{"compound": "PbGe4Se3Te2", "space_group": "R3m", "method": "LDA", "theoretical electronic band gap [eV]": 0.31}